compound & symmetry & case & theory & result \\
\hline
Sc2Rh3Sn2 & No. 160 & substitutional silicon on the tin site (Si_Sn) (11-fold site), 1 in every 8 substituted & WC & electronic density of states near the Fermi level (within about 0.4 eV) 0.446 states/eV per atom \\
HfNbNiSi2 & C2/m & neutral Hf interstitial, 30-atom cell & HSE06 & electronic density of states near the Fermi level (within about 0.4 eV) 0.326 states/eV per atom \\
Ti4V2C3N3 & No. 156 & substitutional oxygen on the nitrogen site (O_N) (site 2 of 3), dopant: O, 11.1% & HSE06 & electronic density of states near the Fermi level (within about 0.4 eV) 0.281 states/eV per atom \\
TiPdSi2 & P4/mmm & Ga substituting for Pd, 25% Ga & PBEsol & electronic density of states near the Fermi level (within about 0.4 eV) 0.498 states/eV per atom \\
MnSbTe & - & neutral antimony vacancy (V_Sb) in a sheet, 36-atom simulation cell & HSE06 & electronic density of states near the Fermi level (within about 0.4 eV) 0.345 states/eV per atom; spin polarization near the Fermi level 31.30 %; total spin magnetic moment of the cell 37.83 Bohr magnetons; maximum atom-resolved spin moment 3.925 Bohr magnetons \\
ordered LaZn2Ga0.5Al1.5 & No. 115 & - & PBEsol & electronic density of states near the Fermi level (within about 0.4 eV) 0.310 states/eV per atom \\
Ag6InAl & P4/mmm & neutral Ag vacancy (next to 8 Ag and 4 Al), 32-atom cell & LDA & electronic density of states near the Fermi level (within about 0.4 eV) 0.328 states/eV per atom \\
Y5CS5 & No. 12 & - & HSE06 & electronic density of states near the Fermi level (within about 0.4 eV) 0.180 states/eV per atom \\
phi-AgIn2 & - & substitutional zirconium on the indium site (Zr_In), 1 in every 16 substituted & LDA & electronic density of states near the Fermi level (within about 0.4 eV) 0.446 states/eV per atom \\
ordered Sr0.5Ca0.5Ni2Sn & No. 187 & neutral strontium vacancy (V_Sr), 32-atom simulation cell & PBEsol & electronic density of states near the Fermi level (within about 0.4 eV) 0.675 states/eV per atom \\
La2NiCuGe2 & No. 187 & substitutional zirconium on the lanthanum site (Zr_La), 1 in every 8 substituted & PBEsol & electronic density of states near the Fermi level (within about 0.4 eV) 0.725 states/eV per atom \\
Ni3Ti-type TiPt3 & - & substitutional calcium on the platinum site (Ca_Pt) (site 2 of 2), 1 in every 24 substituted & HSE06 & electronic density of states near the Fermi level (within about 0.4 eV) 0.304 states/eV per atom \\